DFT results

MACE-MPA-0 (machine-learned potential) gives FeIr2Pd (R3m, No. 160) a shear modulus (Hill average) of 115.7 GPa, a Young's modulus (Hill average) of 302.2 GPa, an elastic constant C11 of 456.7 GPa, an elastic constant C12 of 192.2 GPa, an elastic constant C13 of 147.9 GPa and an elastic constant C33 of 454.1 GPa.